Computed values

crystal  symmetry  method  electron band mass [m_e]
CdZnS2  P-4m2  PBE+D4+SOC  0.15